Crystal & System & Method & Remark & Result \\
\hline
bare W(110) & MoOCl4 adsorbed on a full inhibitor layer of aniline (bound by aniline → C6H6N* + ½ H2; 2.7 per nm²), 1.48 nm² cell & rev-vdW-DF2//r2SCAN+rVV10 & not checked against measurements; the inhibitors move aside, over an unknown barrier & molecular adsorption energy (negative if bound) -2.80 eV \\
bare ruthenium(0001) & reaction Ru(acac)2(CO)2 → Ru(acac)2(CO)* + CO* (Ru(acac)2(CO)2 = bis(acetylacetonato)dicarbonylruthenium) at a full inhibitor layer of acetic acid (bound by AcOH → C2H3O2* + ½ H2; 7.6 per nm²), 1.57 nm² cell, gas at 10 Pa & transition-state theory on optB88-vdW//r2SCAN+rVV10 & not checked against measurements; from a constrained structure, not a true saddle; its electronic state is in doubt; the inhibitors move aside, over an unknown barrier; with estimated vibrations & log10 of the rate constant of the reaction from the adsorbed state in s⁻¹ (250 °C) -43.8 \\
a-HfO$_2$ (6.7 OH nm⁻²) bearing O-Ru(cymene)(chd·H)* from O-H* + Ru(cymene)(chd) → O-Ru(cymene)(chd·H)* & H2 adsorbed, 1.19 nm² cell & r2SCAN+rVV10 & one patch of a glass that a learned potential made & change in the cell's dipole moment on adsorption (positive if its positive end points outward) -0.01 e Å; zero-point correction to the adsorption energy 0.07 eV; harmonic entropy of adsorption (250 °C, 1 bar) -86 J/(mol K) \\
a-Al$_2$O$_3$ (7.2 OH/nm²) & reaction Ru(dmpd)2 → Ru(dmpd)* + dmpd* (Ru(dmpd)2 = bis(2,4-dimethylpentadienyl)ruthenium), 2.22 nm² cell, gas at 10 Pa & transition-state theory on r2SCAN+rVV10 & this method missed its lab check on sticking probabilities; a higher saddle may lie on the way; an approximate top, which may be no true saddle; one patch of a glass that a learned potential made; other bonds change too; the slab has a lower form; with estimated vibrations & log10 of the prefactor of the reaction from the adsorbed state in s⁻¹ (250 °C) 13.2; log10 of the rate constant of the reaction from the adsorbed state in s⁻¹ (250 °C) -13.8 \\
wurtzite CoO(0001) with 5.7 bridging OH per nm² (a model of native cobalt oxide) & reaction Ru(EtCp)2 → C14H17Ru* + H* (by C-H scission, and then H2O leaves to the gas; Ru(EtCp)2 = bis(ethylcyclopentadienyl)ruthenium) at a full inhibitor layer of 3-hexyne (bound by hexyne + H* → C6H11*; 2.8 per nm²), less one molecule per cell,, 1.40 nm² cell & optB88-vdW//r2SCAN+rVV10 & not checked against measurements; this method nearly closes the oxide's gap & transition-state energy (relative to the separated reactants) 0.26 eV; activation barrier (from the adsorbed state) 1.43 eV; shift of the transition-state energy by the inhibitor (inhibited less uninhibited surface, each at its best site) 0.29 eV; reaction energy (from the separated reactants to the adsorbed products) -0.08 eV; reaction energy (from the separated reactants to the separated products) 0.87 eV \\
bare (100) face of TiN & W(CO)6 adsorbed on a full inhibitor layer of aniline (bound by aniline → C6H6N* + ½ H2; 4.5 per nm²), 1.78 nm² cell, gas at 10 Pa & transition-state theory on r2SCAN+rVV10 & not checked against measurements; its electronic state is in doubt; with estimated vibrations & log10 of the equilibrium fractional coverage by the intact molecule, ignoring reactions (250 °C) -10.4 \\
bare Cu(111) & reaction Ru(tmm)(CO)3 → Ru(tmm)(CO)2* + CO* (Ru(tmm)(CO)3 = tricarbonyl(trimethylenemethane)ruthenium) at a full inhibitor layer of diethyl sulfide (bound by Et2S → C4H9S* + ½ H2; 2.7 per nm²), 1.48 nm² cell, gas at 10 Pa & transition-state theory on rev-vdW-DF2//r2SCAN+rVV10 & not checked against measurements; the inhibitors move aside, over an unknown barrier; the top may be a constrained point on the way into the layer; with estimated vibrations & Arrhenius activation energy of the reaction from the adsorbed state (250 °C) 1.40 eV; log10 of the rate constant of the reaction from the adsorbed state in s⁻¹ (250 °C) -0.9; log10 of the reverse rate constant in s⁻¹ (250 °C) 8.7; log10 of the forward rate per site in s⁻¹, ignoring the reverse reaction (250 °C) -12.3 \\
disordered RuO2 layer on Ru(0001), with 3.8 OH per nm² (a model of ruthenium's native oxide), carrying the product of O-H* + MoF6 → O-MoF5* + HF & reaction MoF5* + H2 → MoHF4* + HF, 1.57 nm² cell & r2SCAN+rVV10 & not checked against measurements; one patch of a glass that a learned potential made; the precursor's own reaction is doubtful; the product isn't quite the equation's & reaction energy (from the separated reactants to the adsorbed products) 1.25 eV; reaction energy (from the separated reactants to the separated products) 1.33 eV \\